Computed values

## H-covered Pt(111) at a coverage of 30.0 H atoms/nm², starting from the clean surface, cell area 0.80 nm²
r2SCAN+rVV10 results
remark: a rebuilt layer, which a real surface needn't reach; from a provisional projection; r2SCAN+rVV10's magnetism here may be an artefact
ICOHP prior to modification, averaged over the intact Pt–Pt back bonds of a lifted surface Pt that ends up bound to 6 added H: -1.17 eV
ICOHP_avg of the unbroken back bonds to Pt following modification (raised surface Pt bearing 6 added H): -0.69 eV

## TiN(111), with a full layer of O in the places of the next N, and H on one O in three, F atom (bonded to Mo; F-Mo 1.84 Å) of intact adsorbed MoF6, coverage 1.08 per nm²
PBEsol ΔSCF on r2SCAN+rVV10 geometries results
remark: its lab check passed, but had no case like this; an idealized termination; may be in another magnetic state; a bond of the surface opens
Fermi-referenced F 1s XPS binding energy calibrated to a single measured peak: 684.41 eV

## SiO2 on Si(001) (model 3), Si atom (bonded to 1 O at 1.64 Å and 3 Si at 2.33 to 2.35 Å; 2.9 Å from the defect's centre; 2.4 Å into the Si from the interface) at a regular Si-Si bond with added F (charge 0; spin moment 1 μB; 0.5 Å into the Si from the interface) in a stack
PBEsol ΔSCF on HSE06 geometries results
remark: atoms' shifts narrowly missed their lab check; one small model of the interface; the mean of any spin-split line; the passivant doesn't stay bonded at the defect; the named bond stays whole, and another breaks; the frozen core made Si's shifts 12% too large in test molecules
ΔE_B(Si 2p) relative to the same atom in the defect-free system: 0.04 eV

## lanthanum disilicide (I4₁/amd), La–vacancy pair on the Si sublattice
RPBE results
remark: not checked against measurements
binding energy E_b for Si vacancy and La on Si's site (positive if bound): 2.13 eV

## Mo self-diffusion along the coincidence interface of Mo(110) with Ru(0001), 15:16 lattice match, 24.7° rotation, strains of 3% and 0.9% in Ru
PBEsol results
remark: the same calculation in r2SCAN missed its lab check; an idealized interface; metastable, as the host can rebuild around the defect
E_f(Mo_i): 2.83 eV

## native oxide of molybdenum, modeled as amorphous MoO₃ with 4.1 OH per nm², reaction O-H* + MoCl5 → O-MoCl4* + HCl at a full inhibitor layer of 3-hexyne (bound by hexyne + H* → C6H11*; 2.7 per nm²), less one molecule per cell,, supercell area of 1.46 nm²
HSE06-D3(BJ)//r2SCAN+rVV10 results
remark: not checked against measurements; one patch of a glass that a learned potential made
reaction energy from the separated reactants to the separated products: -0.34 eV

## bare NiSi(010), in the setting Pnma, whose b is the shortest axis, Cl atom (bonded to Mo, and to Si of the surface) of intact adsorbed MoO2Cl2, coverage 0.89 per nm²
PBEsol ΔSCF on r2SCAN+rVV10 geometries results
remark: its lab check passed, but had no case like this; the thin slab distorts; the surface is metastable, as it has a lower form
Fermi-referenced Cl 2p3/2 XPS binding energy calibrated to a single measured peak: 199.00 eV

## indium gallium zinc oxide (P2/m), chromium dopant on a gallium site, ordered cation sublattice, most stable configuration taken separately for each charge state
HSE06 results
remark: the supercell may bias an open shell's anisotropy; not checked against measurements
dE_f/dε for biaxial strain in the (001) plane, tension positive, q = 0: -40 meV/%
strain derivative of the defect formation energy under uniaxial tension along [100], charge state 0: 18 meV/%

## SiCl₃⁻ + Si(SiCl₃)Cl₂ fragmentation channel in DEA to gaseous Si₃Cl₈, parent molecule: octachlorotrisilane
r2SCAN-D4//ωB97X-D3(BJ) results
remark: not checked against measurements
minimum energy thermochemically required for the reaction at 0 K: 0.23 eV

## hydroxylated monoclinic HfO2(001), with 7.6 bridging OH per nm², reaction O-H* + AlMe3 → O-AlMe2* + CH4 (first ligand exchange), 1.06 nm² cell
r2SCAN+rVV10 results
Al–O interatomic distance for the new bond in the product structure: 1.83 Å

## a-Si₃N₄ with F and NH (rearranged structure), recoil ejection of NH from the surface, single trajectory, recoil energy 8.585 eV, whole NH group kicked along the outward surface normal, 2 N–Si bonds to the surface, group's N atom 0.68 Å below the topmost atom, 1.16 nm² cell, 0 K
r2SCAN molecular dynamics results
remark: a learned potential made the glass
highest force resisting detachment of NH from the surface: 7.41 eV/Å
outward normal displacement Δz of NH at the force maximum: 0.53 Å
ejection angle from the surface normal as the NH clears the surface: 59 deg
lateral KE of the ejected NH as it comes clear: 0.39 eV
E_kin (rot. + vib.) of the outgoing NH as it escapes the surface: 0.16 eV
slab kinetic energy at the moment of NH escape: 0.76 eV

## sulfur at the Σ3 (112)[11̄0] symmetric tilt grain boundary in fcc iridium, solute coverage of one atom per 0.72 nm²
r2SCAN results
remark: only its sign was checked against measurements
Rice-Wang change in cleavage work per impurity atom (negative when embrittling), impurity left in place on cleavage: -2.54 eV
work of separation with solute minus that without, per area (solute not moved to another surface site after cleavage): -0.56 J/m²

## single molybdenum adatom on Ta(110) whose surface layer is a quarter Ir
transition-state theory on PBEsol with r2SCAN+rVV10's prefactor results
remark: not checked against measurements; the added element's arrangement is assumed
jump rate per path along the easiest diffusion direction at 25 °C: 3e-14 s⁻¹
jump rate per path along the easiest diffusion direction at 100 °C: 5.9e-09 s⁻¹
jump rate per path along the easiest diffusion direction at 250 °C: 0.0065 s⁻¹
jump rate per path along the easiest diffusion direction at 400 °C: 15 s⁻¹

## gaseous ReBr5, name: rhenium pentabromide
ωB97X-D3(BJ) results
distance from the Re centre to the nearest ligand Br atom: 2.342 Å
longest Re–Br distance from the central atom to a ligand: 2.432 Å
min ∠Br-Re-Br: 90 deg
largest Br–Re–Br bond angle: 180 deg

## 3C-SiC (F-43m) with In on 0.926% of the C sites (4.5×10²⁰ cm⁻³), periodic array of neutral dopants, at the undoped r2SCAN lattice, no spin-orbit coupling
LAK on r2SCAN geometries results
remark: not checked against measurements
cell volume times rms matrix element of the dopant potential between valence states separated by 0.48 Å⁻¹ and lying 0.05 eV from the band edge: 74 eV Å³

## Pb-doped monoclinic Hf₀.₅Zr₀.₅O₂ (P21/c) with Pb on 3.12% of cation sites and charge-compensating vacancies on 1.56% of O sites, relaxed lattice parameters and positions (zero stress), one Zr₁₆Hf₁₅PbO₆₃ SQS, no configurational averaging
LDA results
remark: not checked against measurements
computed energy band gap (counting any defect levels): 2.88 eV

## diamond (carbon), substitutional selenium atom, neutral defects at 1e20 cm⁻³
HSE06 (partly with r2SCAN force constants) + T-matrix and Boltzmann transport results
remark: the same calculation in r2SCAN missed its lab check; from a small supercell, whose images affect the defect strongly; rough, as an atom is too loosely held to be harmonic; rough, as it relaxed to another structure than r2SCAN's; that move may be an artifact of one k-point; rough, as its distortion may be an artifact of one k-point
average phonon-defect scattering rate at 4 THz due to force-constant changes only: 49 ns⁻¹
average phonon-defect scattering rate at 6 THz due to force-constant changes only: 43 ns⁻¹
average phonon-defect scattering rate at 8 THz due to force-constant changes only: 88 ns⁻¹
average phonon-defect scattering rate at 12 THz due to force-constant changes only: 130 ns⁻¹
average phonon-defect scattering rate at 16 THz due to force-constant changes only: 120 ns⁻¹
average phonon-defect scattering rate at 24 THz due to force-constant changes only: 130 ns⁻¹

## gaseous FeBr(CO), name: bromo(carbonyl)iron
binary-encounter-Bethe (BEB) theory on Hartree-Fock orbitals with an ωB97M-V threshold results
remark: not checked against measurements; Hartree-Fock's electronic state may differ from DFT's
electron-impact ionization rate constant (Maxwellian EEDF, T_e = 2 eV): 2.8e-16 m³/s
electron-impact ionization rate constant (Maxwellian EEDF, T_e = 3 eV): 2.2e-15 m³/s
electron-impact ionization rate constant (Maxwellian EEDF, T_e = 5 eV): 1.4e-14 m³/s
electron-impact ionization rate constant (Maxwellian EEDF, T_e = 10 eV): 6.7e-14 m³/s

## N_O defect in a-In-Zn-O (In/Zn = 5/1), O site, originally CN = 3 with r(O–Zn) = 1.86, 1.98 Å and r(O–In) = 2.04 Å
r2SCAN results
remark: a learned potential made the glass; not checked against measurements, and a related check on crystals missed; the RPA puts such levels lower in energy; one site in one model; in a larger cell the conduction band may take its electrons
(+1/-1) transition level below the conduction band: -0.11 eV

## Pd(100) slab with a single Al-for-Pd substitution at 1.9 Å depth
r2SCAN+rVV10 on rescaled rev-vdW-DF2 geometries results
remark: the same calculation in rev-vdW-DF2 missed its lab check on pure metals
substitution energy of Al for Pd relative to bulk Al and bulk Pd: -3.02 eV
energy of segregation from the corresponding site 3.9 Å deep to this site (negative if favorable): -0.11 eV

## gaseous SnF3⁻, singlet, anion of: tin trifluoride
ωB97X-D3(BJ) results
harmonic frequency 1 of 6 (lowest to highest): 166 1/cm
harmonic frequency 2 of 6 (lowest to highest): 168 1/cm
harmonic frequency 3 of 6 (lowest to highest): 209 1/cm
harmonic frequency 4 of 6 (lowest to highest): 488 1/cm
harmonic frequency 5 of 6 (lowest to highest): 488 1/cm
harmonic frequency 6 of 6 (lowest to highest): 522 1/cm

## near-interface regular Ge-Ge bond in GeO₂ on Ge(001), 1.1 Å into the Ge from interface 1, total charge 0, reaction: Ge-Ge + H2O → Ge-OH + H-Ge
RPBE + transition-state theory with a kT/h prefactor results
remark: one path at one site in one model; an end point may not be fully relaxed; not checked against measurements
log₁₀ of the forward reaction rate (s⁻¹) including zero-point energy at 125 °C: -14.8
log₁₀ of the forward reaction rate (s⁻¹) including zero-point energy at 400 °C: -3.3
log10(k_reverse [s⁻¹]) at 125 °C, incl. ZPE: 4.9
log10(k_reverse [s⁻¹]) at 400 °C, incl. ZPE: 8.4

## ceria (CeO2) (Fm-3m), interstitial Cu
DD-RSH-CAM results
remark: a lower state may be missing; a charge may not be stable; a further charge may be stable; this method missed its lab check
highest stable charge state: 3 e

## gas-phase reaction Pb(NMe2)2 → PbH(NMe2) + MeN=CH2
r2SCAN-D4//PBE0-D3(BJ) results
remark: not checked against measurements
reaction enthalpy change, ΔH_rxn (298 K): 112.3 kJ mol⁻¹